formula, symmetry, functional, remark, result
Nd₄O₉Sr₃, No. 9, HSE06, 4f moments left out, net spin moment 0.00 Bohr magnetons per atom
AsPdSe (100), No. 198, RPBE, -, "E_ads(H) from RPBE 0.17 eV; OOH adsorption energy using the revised PBE functional of Hammer, Hansen and Nørskov 3.745 eV; ΔE_H* − ΔE_OOH* from RPBE -3.58 eV"
HfSi₂Ta₃, No. 42, r2SCAN, -, bulk modulus K 206 GPa
Mn₃Ni₂O₈ (100), No. 12, r2SCAN+U+rVV10, -, electron affinity (semilocal DFT) 3.99 eV; E_vac − E_VBM (semilocal DFT) 5.83 eV
rhombohedral CuS₄Ti₂, -, r2SCAN, the magnetic order is undecided, "maximum on-site magnetic moment 0.73 Bohr magnetons; magnetisation μ0M 0.09 T; absolute spin polarisation at the Fermi level 86 %; lowest energy among non-FM spin configurations, referenced to FM 1 meV per magnetic atom"
HgTe₄Zn₃, No. 31, r2SCAN+rVV10, -, ρ 6.36 g/cm^3; formation energy with respect to competing phases 9 meV per atom; cohesive energy of the solid 2.39 eV per atom
AgB₁₆Nb₁₅, No. 35, r2SCAN, -, E_f -0.72 eV per atom
orthorhombic CoLa₂O₄, -, r2SCAN+U, -, ρ 6.83 g/cm^3; formation energy with respect to competing phases 13 meV per atom
SrCu9Ge4, I4/mcm, r2SCAN, -, bulk modulus K 119 GPa
N₂NbRb (021), No. 61, r2SCAN, may be polar, surface energy 1.43 J m⁻²
AsNa, No. 19, r2SCAN, another defect is cheaper, lowest E_f (antisite pair) 2.28 eV
Al₂Ca₅O₁₄Si₃, No. 1, r2SCAN, -, bulk modulus K 70 GPa